Computed values

crystal	space group	case	functional	result	experiment
SiN2	Pa-3, cubic	+2% uniaxial strain parallel to [111]	GFN1-xTB (tight binding)	average volume per atom 7.8 A^3/atom	-
Al-La-Y compound AlLa2Y	I-4m2, tetragonal	-	PET-MAD-S 1.6 (machine-learned potential)	average volume per atom 29.0 A^3/atom	-
HGaO2	R3m, rhombohedral	-	PBEsol on HSE06 bands+SOC	isotropically averaged electron mobility μe at 300 K 116.5 cm²/Vs; in-plane (basal) electron mobility at 300 K 131.8 cm²/Vs; electron mobility parallel to c at 300 K 85.96 cm²/Vs	-
Pb4SSe2Te	P4/mmm	-	PET-MAD-S 1.6 (machine-learned potential)	average volume per atom 30.4 A^3/atom	-
CoSi2	Cmce	-	r²SCAN	formation energy from the elements -0.35 eV/atom	CoSi2 (Fm-3m): formation enthalpy -24.6 kcal/mol, or -0.356 eV/atom (298 K)
chalcopyrite AgAlS2	-	-	GGA-PBEsol	formation energy from the elements -0.76 eV/atom	-
cobalt nitride Co2N	Pnnm, orthorhombic	-	GGA-PBEsol	min. optical phonon freq. at Γ (imag. as negative) 110.0 1/cm	-
Cs2SrF4	I4/mmm	at 1 GPa	HSE	average volume per atom 23.7 A^3/atom	-
Zn-La-Al compound Zn3LaAl8	P3m1, trigonal	-	GGA-PBEsol	average volume per atom 18.5 A^3/atom	-
ordered Sr0.8Ba0.2Te	I4/mmm, tetragonal	-	WC	direction-averaged hole mass mh (harmonic mean) 0.349 mₑ	-
rubidium potassium indium bromide Rb2KInBr4	P2/m, monoclinic	-1% uniaxial strain parallel to [001]	HSE	calculated min. direct gap 3.976 eV	-
Ti-Nb-Pt compound Ti3NbPt2	P4/mmm, tetragonal	-	TPSS	calculated band gap Eg 0.00 eV	-